compound & space group & system & functional & remark & surface formation energy [J m-2] & experiment \\
\hline
O$_4$SiSn & Cmmm, no. 65 & (010) surface, slab thickness = 12.9 Å & PBE & doubtful: it includes the strain energy of another functional's geometry & 1.07 & - \\
AlCoFe$_2$ & P4/mmm, no. 123 & (110) surface, slab thickness = 5.8 Å & EAM (force field) & - & 1.56 & - \\
CdHgSTe & R3m, no. 160 & (11-20) surface, slab thickness = 8.7 Å & PW91 & doubtful: it includes the strain energy of another functional's geometry & 0.10 & - \\
cubic CdTe & - & (110) surface, slab thickness = 7.0 Å & RPBE & doubtful: it includes the strain energy of another functional's geometry & 0.14 & - \\
Al$_2$As$_3$Ga & I-4m2, no. 119 & (100) surface, slab thickness = 10.0 Å & PBEsol & - & 0.78 & - \\
Gd2O2Se & I4/mmm & (101) surface, 3.6 Å film & MACE-MPA-0 (machine-learned potential) & - & 0.76 & - \\
rutile O$_2$V & P4$_2$/mnm, no. 136 & (100) surface, slab thickness = 6.8 Å & PBE & doubtful: it includes the strain energy of another functional's geometry & 0.63 & - \\
TiO2(B) & C2/m & (100) surface, 11.6 Å film & LAK & doubtful: it includes the strain energy of another functional's geometry & 1.62 & TiO2 (rutile, P42/mnm): mean surface energy 2.2 J/m² (calorimetry) \\
GaHSiSr & P3m1, no. 156 & (11-20) surface, slab thickness = 6.3 Å & r2SCAN & - & 0.93 & - \\
GeSi$_2$Sn & P4/mmm, no. 123 & (110) surface, slab thickness = 13.6 Å & PBEsol & doubtful: it includes the strain energy of another functional's geometry & 0.53 & - \\
CuAgBr2 & R3m & (11-20) surface, 8.1 Å film & PBEsol & - & 0.06 & - \\
BiBrHgZn & P3m1, no. 156 & (11-20) surface, slab thickness = 7.0 Å & PBEsol & doubtful: it includes the strain energy of another functional's geometry & 0.19 & - \\
NiSeTe & P3m1, no. 156 & (11-20) surface, slab thickness = 5.6 Å & r2SCAN & doubtful: it includes the strain energy of another functional's geometry & 0.67 & - \\
Cs2Se3 & Cmc21 & (100) surface, 16.2 Å film & r²SCAN+rVV10 & doubtful: it includes the strain energy of another functional's geometry & 0.27 & - \\
HfO$_6$Sr$_2$Ti & I4/m, no. 87 & (100) surface, slab thickness = 11.3 Å & MACE-MPA-0 (machine-learned potential) & - & 1.02 & - \\
GeSi$_5$W$_3$ & Fmm2, no. 42 & (100) surface, slab thickness = 4.6 Å & PBEsol & - & 2.36 & - \\
HfCoNiSi2 & I-4m2 & (100) surface, 7.4 Å film & SevenNet-0 (machine-learned potential) & - & 1.91 & - \\
zinc blende SeZn & - & (110) surface, slab thickness = 10.0 Å & PET-OMAD-S (machine-learned potential) & - & 0.40 & surface energy 0.6 J/m² ((110) face, fracture energy, fracture experiments) \\
delta-NW & - & (11-20) surface, slab thickness = 8.6 Å & PBE & - & 1.65 & - \\
ClHPb & P6$_3$/mmc, no. 194 & (11-20) surface, slab thickness = 7.8 Å & PBE & doubtful: it includes the strain energy of another functional's geometry & 0.07 & - \\
AgAl$_2$Pd & Fm-3m, no. 225 & (110) surface, slab thickness = 4.4 Å & r2SCAN & doubtful: it includes the strain energy of another functional's geometry & 0.99 & - \\
B4 MgSe & - & (10-10) surface, slab thickness = 14.6 Å & PET-MAD-S 1.6 (machine-learned potential) & - & 0.50 & - \\
Ag$_3$Au & Pmmn, no. 59 & (001) surface, slab thickness = 14.9 Å & PBEsol & - & 1.02 & - \\
Hg$_2$SeTe & R3m, no. 160 & (11-20) surface, slab thickness = 11.2 Å & PBEsol & - & 0.17 & - \\
GeSiO4 & C2221 & (110) surface, 10.0 Å film & r2SCAN & - & 1.26 & - \\
ScInO3 & R-3 & (0001) surface, 4.8 Å film & SevenNet-l3i5+D3(BJ) (machine-learned potential) & - & 1.42 & - \\
BCFe & P6$_3$mc, no. 186 & (10-10) surface, slab thickness = 9.4 Å & MACE-MPA-0 (machine-learned potential) & - & 1.70 & - \\
CuPt-type GaInP$_2$ & - & (11-20) surface, slab thickness = 6.0 Å & r2SCAN & doubtful: it includes the strain energy of another functional's geometry & 0.80 & - \\
costibite CoSbS & Pmn21 & (100) surface, 3.6 Å film & PBE & doubtful: it includes the strain energy of another functional's geometry & 0.60 & - \\
Al$_3$AsSb$_2$ & Imm2, no. 44 & (010) surface, slab thickness = 6.4 Å & PET-OMat-S (machine-learned potential) & - & 0.57 & - \\
NbRuSb half-Heusler & - & (110) surface, slab thickness = 8.7 Å & MACE-MPA-0 (machine-learned potential) & - & 1.66 & - \\
NaCl-type AsLa & - & (001) surface, slab thickness = 6.1 Å & PBEsol & - & 0.64 & - \\